First-principles data

Q: What does rev-vdW-DF2//r²SCAN+rVV10 give for the reaction Si2Cl6(g) → Si2Cl5* + Cl* (dissociative adsorption) at the two atoms of one dimer (bare Si and bare Si) on H-terminated Si(001)-2×1 (except at the reaction site) (in-plane supercell area of 2.36 nm²) (remark: not checked against measurements)?
A: The adsorption energy before reaction (negative if bound) is -0.53 eV and the reaction energy (from the separated reactants to the product) is -2.64 eV.

Task: estimate the RPBE//r²SCAN+rVV10 result for the etch step (*O)3Si(OH) + HF(g) → (*O)3SiF + H2O(g) (HF replacing OH) on α-quartz SiO2(10-10) with 7.6 vicinal silanols per nm² (simulation cell of 1.31 nm²) (remark: not checked against measurements).
Answer: adsorption energy before reaction (negative if bound) -0.32 eV, reaction energy (from the separated reactants to the separated products) -0.05 eV, reaction energy (from the separated reactants to the adsorbed products, before desorption) -0.40 eV and desorption energy of the gaseous product 0.36 eV

Q: What does r²SCAN+rVV10 give for the etch step (*Ge)(*GeH)2GeF + H2O(g) → (*Ge)(*GeH)GeF(OH) + *GeH2 (H2O breaking the Ge-Ge chain bond) on (110)-oriented germanium in which every top surface atom carries one H atom (simulation cell of 1.36 nm²) (remark: not checked against measurements)?
A: The adsorption energy before reaction (negative if bound) is -0.32 eV and the reaction energy (from the separated reactants to the product) is 0.67 eV.

Q: What does rev-vdW-DF2//r²SCAN+rVV10 give for the reaction O-H* + AlMe2Cl → O-AlMeCl* + CH4 (first ligand exchange) on hydroxylated m-ZrO2(-111) with 4.5 bridging OH groups per nm² (A = 1.33 nm² per surface cell) (remark: not checked against measurements)?
A: The adsorption energy before reaction (negative if bound) is -2.18 eV, the reaction energy (from the separated reactants to the separated products) is -3.21 eV, the reaction energy (from the separated reactants to the adsorbed products, before desorption) is -3.29 eV and the desorption energy of the gaseous product is 0.08 eV.

Q: What does RPBE//r²SCAN+rVV10 give for the reaction Si2H6(g) → Si2H5* + H* (dissociative adsorption) at the two atoms of one dimer (bare Ge and bare Ge) on clean 2×1 surface of pseudomorphic Si0.5Ge0.5(001) with the Si in-plane lattice parameter (in-plane strain −2.0%) (A = 2.36 nm² per surface cell) (remark: not checked against measurements; one random arrangement of the alloy)?
A: The adsorption energy before reaction (negative if bound) is 0.19 eV and the reaction energy (from the separated reactants to the product) is -0.74 eV.

Task: estimate the ωB97M-V//r²SCAN+rVV10 result for the reaction OH* + CF3COOH → O2CCF3* + H2O (surface group's replacement) on hydroxylated β-Ga2O3(010) with 5.8 terminal and 5.8 bridging OH/nm² (A = 1.37 nm² per surface cell) (remark: not checked against measurements).
Answer: adsorption energy before reaction (negative if bound) -0.97 eV, reaction energy (from the separated reactants to the separated products) -0.62 eV, reaction energy (from the separated reactants to the separated products, at the best site found) -0.70 eV, reaction energy (from the separated reactants to the adsorbed products, before desorption) -1.38 eV and desorption energy of the gaseous product 0.76 eV

Task: estimate the HSE06-D3(BJ)//r²SCAN+rVV10 result for the ligand transfer F* + Al(CH3)3 → CH3* + AlF(CH3)2, which hands CH3 to a top Hf atom (originally bonded to 6 F) on HfF4(100) (1.52 nm² cell) (remark: not checked against measurements).
Answer: adsorption energy before reaction (negative if bound) -1.41 eV, reaction energy (from the separated reactants to the separated products) 0.15 eV, reaction energy (from the separated reactants to the adsorbed products, before desorption) -1.66 eV and desorption energy of the gaseous product 1.81 eV

Task: estimate the RPBE//r²SCAN+rVV10 result for the etch step CH2F2(g) → CH2F (on 1 O and 1 Zn) + F (on 1 Zn) (CH2F2 breaking its C-F bond) on bare wurtzite ZnO(10-10) (1.34 nm² cell) (remark: not checked against measurements).
Answer: adsorption energy before reaction (negative if bound) 0.03 eV and reaction energy (from the separated reactants to the product) -0.89 eV

Q: What does ωB97M-V//r²SCAN+rVV10 with a CCSD(T) cluster correction give for the reaction SiH4(g) + H* → SiH3* + H2(g) (exchange with a surface group; the molecule's Si atom gives one of its own H atoms to the leaving group, and takes the surface's) at a surface Si atom on H-terminated Si(001)-(2×1) with one subsurface C atom directly below the reaction site (A = 2.36 nm² per surface cell) (remark: not checked against measurements)?
A: The adsorption energy before reaction (negative if bound) is -0.27 eV, the reaction energy (from the separated reactants to the separated products) is -0.10 eV, the reaction energy (from the separated reactants to the adsorbed products, before desorption) is -0.16 eV and the desorption energy of the gaseous product is 0.06 eV.

Q: What does rev-vdW-DF2//r²SCAN+rVV10 give for the reaction N-H* + SiH3(NiPr2) → N-SiH3* + HNiPr2 (first ligand exchange) on (0001) surface of β-Si3N4 covered by 6.0 NH2 and 6.0 NH per nm² (A = 1.50 nm² per surface cell) (remark: not checked against measurements)?
A: The adsorption energy before reaction (negative if bound) is -0.46 eV, the reaction energy (from the separated reactants to the separated products) is -0.40 eV, the reaction energy (from the separated reactants to the adsorbed products, before desorption) is -0.61 eV and the desorption energy of the gaseous product is 0.21 eV.

Q: What does HSE06-D3(BJ)//r²SCAN+rVV10 give for the ligand transfer F* + Hacac → acac* + HF, which hands acac to a top Al atom (originally bonded to 4 F and 2 O) on amorphous AlOF (1.39 nm² cell) (remark: not checked against measurements; one site of one small amorphous model; the starting site has a lower form)?
A: The adsorption energy before reaction (negative if bound) is -1.33 eV and the reaction energy (from the separated reactants to the separated products, in the surface's lowest form found) is -0.79 eV.

Task: estimate the HSE06-D3(BJ)//r²SCAN+rVV10 result for the ligand transfer F* + SiCl2(CH3)2 → Cl* + SiFCl(CH3)2, which hands Cl to a top Al atom (originally bonded to 2 O and 2 F) on fluorinated α-Al2O3(0001), with 10.2 F per nm² (1.37 nm² cell) (remark: not checked against measurements; the starting site has a lower form).
Answer: adsorption energy before reaction (negative if bound) -0.71 eV, reaction energy (from the separated reactants to the separated products) -0.29 eV, reaction energy (from the separated reactants to the adsorbed products, before desorption) -0.75 eV and desorption energy of the gaseous product 0.46 eV